| Crystal | Symmetry | System | Functional | Density of states within about 0.4 eV of the Fermi energy [states/eV per atom] | Spin polarisation near the Fermi level [%] | Total magnetic moment per cell [μB] | Maximum local spin moment [μB] |
|---|---|---|---|---|---|---|---|
| tetragonal RuCo₂Cu | P4/mmm, no. 123 | neutral vacancy on the cobalt sublattice (V_Co), 32-atom host supercell | DFT-PBEsol | 1.208 | -27.33 | 34.76 | 1.724 |